Simulation summary

reaction Ru(cymene)(chd)* → Ru(cyclo[C(CH(CH3)2)CHCHC(CH2)CHCH])(chd)* + H* on Ru(0001) precovered with 3.8 NH per nm², 1.59 nm² cell, chd: 1,3-cyclohexadiene, cymene: p-cymene
functional: harmonic transition-state theory on RPBE//rev-vdW-DF2
remark: may be too fast, as any rise to the separated fragments isn't counted; the reactant is unbound in this method, so this means little
log10 kf(200 °C) in s⁻¹: -5.2
log10 kf(300 °C) in s⁻¹: -2.1
log10 kf(400 °C) in s⁻¹: 0.1

clean GaN(10-10), reaction SiH4(g) → SiH3* + H* (dissociative adsorption; SiH3 goes to the N atom and H to the Ga atom) at two bonded surface atoms (bare Ga and bare N), 1.32 nm² cell
functional: rev-vdW-DF2//r2SCAN+rVV10
remark: r2SCAN+rVV10 missed its lab check on barriers
activation energy with respect to the adsorbed reactant: 0.24 eV
energy of the transition state above the separated reactants: -0.16 eV
reverse reaction barrier: 2.12 eV
overall activation energy, largest rise from any state to a later one: 0.24 eV

gaseous Mo(NtBu)Cl, name: (tert-butylimido)chloromolybdenum
functional: ωB97X-D3(BJ)
r(Mo-N): 1.714 Å
r(Mo-Cl): 2.326 Å
Cl–Mo–N angle: 150 degrees

the reaction 2 AlH3(N(CH3)3)(g) + Rh(CH2CHCH2)(CO)2(g) → RhAl(s) + AlH2(CH2CHCH2)(g) + 2 N(CH3)3(g) + 2 CO(g) + 2 H2(g)
functional: r2SCAN+rVV10//rev-vdW-DF2
remark: this method missed its lab check, putting depositions too far uphill
ΔEel for the reaction: -0.21 eV
free energy change of the reaction at 200 °C, 1 bar of each gas: -2.94 eV
free energy change of the reaction at 300 °C, 1 bar of each gas: -3.45 eV
free energy change of the reaction at 400 °C, 1 bar of each gas: -3.97 eV

free pair of neutral chromium and ruthenium atoms, most stable electronic state found within the spin-unrestricted approach
functional: scalar-relativistic r2SCAN
S² expectation value at an internuclear distance of 1.2 Å: 2.02
S² expectation value at an internuclear distance of 1.3 Å: 2.06
S² expectation value at an internuclear distance of 1.4 Å: 2.21
S² expectation value at an internuclear distance of 1.5 Å: 2.17
S² expectation value at an internuclear distance of 1.6 Å: 2.17
S² expectation value at an internuclear distance of 1.8 Å: 2.33

methylated amorphous SiO2 as a model for SiOCH, with 2.8 Si–CH3 nm⁻² and 1.4 OH nm⁻², WCl5 adsorbed, cell footprint 1.45 nm²
functional: r2SCAN+rVV10
remark: not checked against measurements; one patch of a glass that a learned potential made; the slab may have a lower form
ΔE_ads for the molecularly adsorbed state (negative = stable): -0.92 eV

bare W(110) surface, reaction Hf(NMe2)4 → C8H23HfN4* + H* (by C-H scission; Hf(NMe2)4 = tetrakis(dimethylamido)hafnium) at a full inhibitor layer of diethyl sulfide (bound by Et2S → C2H5S* + C2H5*; 2.7 per nm²), 1.48 nm² periodic slab, gas held at 10 Pa
functional: transition-state theory on optB88-vdW//r2SCAN+rVV10
remark: not checked against measurements; assumes that the H is carried off; the inhibitors move aside, over an unknown barrier; with estimated vibrations
log10 of the net rate per site in s⁻¹ at 150 °C, ignoring competing reactions: -13.5
log10 of the net rate per site in s⁻¹ at 250 °C, ignoring competing reactions: -12.2
log10 of the net rate per site in s⁻¹ at 350 °C, ignoring competing reactions: -11.3

TS1 for In–As cleavage by HBr in the InAs cluster model In(OH)2(H2O)-AsH2 in aqueous solution, 3 further explicit waters, etchant at 1 mol/L, its parts already together, a path on which the metal first binds the new group; at this point: In-Br forms
functional: B3LYP-D4/C-PCM
In–As distance to the leaving group: 2.584 Å
magnitude of the unstable-mode frequency: 49 cm^-1
In-Br distance (forming bond): 3.251 Å
angle between the forming bond and the leaving-group bond: 84 degrees